When an isolated GaN(101̄0) slab of 6 cation planes built from the P6_3mc wurtzite phase (2×1 supercell, 2 HCl adsorbed on each surface per 33 Å² cell) is calculated with r²SCAN+rVV10 (remark: not checked against measurements), the longitudinal surface stress along the 6.37 Å edge of the surface cell (negative if compressive) is -1.97 N/m, the surface stress in the in-plane direction orthogonal to the 6.37 Å edge of the surface cell (positive values tensile) is -0.80 N/m and the magnitude of the surface stress fxy (x along the 6.37 Å cell edge) is 0.01 N/m.